Computed values

compound, symmetry, method, remark, enthalpy of formation [eV per atom]
AgYBaSTeSe, #36, DFT-r2SCAN, -, -1.7
Fe4MoSc, #216, r2SCAN+rVV10, doubtful: it includes the strain energy of another functional's geometry, 0.1
Al2GaAuLa, #44, DFT (LDA), doubtful: it includes the strain energy of another functional's geometry, -0.7
PdVSi2, #123, SG4, -, -0.4
PtSnHf2Se8, #10, SCAN+rVV10, doubtful: it includes the strain energy of another functional's geometry, -0.9
In2SrO4, #5, DFT-r2SCAN, -, -2.1
RuPdNi2Ge2, P4mm, DFT-HSE06, -, -0.4
BeMg3Te4, P-43m, DFT-PBEsol, -, -0.7